When Rh₆TiB₃ [P6₃mc, hexagonal] is calculated with PBEsol, the mean atomic volume is 11.6 Å³ per atom.